DFT results

1. ordered MoTe$_{1.25}$S$_{0.75}$ (Cm): rVV10 volume 23.6 Å³/atom
2. SrBiFeZrO$_{6}$ (R3): MS2 (remark: not the ground state; doubtful: it includes the strain energy of another functional's geometry) ΔH$_{f}$ -2.37 eV atom⁻¹